Computed values

Formula & Symmetry & System & Functional & Remark & Result \\
\hline
cubic Ag$_{3}$PdSn$_{2}$Zr$_{2}$ & #224 & - & SCAN & doubtful: it includes the strain energy of another functional's geometry & formation energy referenced to the Fm$\bar{3}$m phases of ZrPd$_{2}$Sn and ZrAg$_{2}$Sn -10.04 meV atom⁻¹ \\
monoclinic CdHg$_{3}$S$_{6}$Zn$_{2}$ & #8 & - & TM & - & computed largest eigenvalue gap in the neighborhood of the Fermi level 0.507 eV; computed HOMO-LUMO gap 0.507 eV \\
tetragonal Ba$_{2}$S$_{6}$Th (100) & #137 & film 8.2 angstroms in thickness & PBEsol & - & γ$_{surf}$ 0.52 J m-2 \\
cubic perovskite SrFeO3 & Pm-3m & Zn substituting for Fe, 1 in 8 & r2SCAN & - & D(E) averaged from about 0.4 eV below to about 0.4 eV above E$_{F}$ 0.123 states/eV per atom; total magnetization of the cell 26.02 μ_B; maximum spin magnetic moment on a single atom 3.258 μ_B \\
monoclinic AlCo$_{3}$Cu$_{3}$ & #8 & - & MACE-MPA-0 (machine-learned potential) & - & average volume per atom 12.0 Å³/atom \\
Ba6IrPt & R-3 & (11-20) surface, 7.6 Å film & PBEsol & - & WF 2.23 eV \\
ordered GaTe$_{0.5}$S$_{0.5}$ & - & Ge at the Ga position (Ge$_{\mathrm{Ga}}$) (next to 1 Ga, 1 S and 2 Te) in a sheet, 1/16 substitution & WC & doubtful & WF 4.04 eV \\
tetragonal AgAl & #107 & neutral Ag vacancy (V$_{\mathrm{Ag}}$) (site 4 of 4), Al-rich limit, 24-atom supercell & PBEsol & - & E$_{form}$ 0.73 eV \\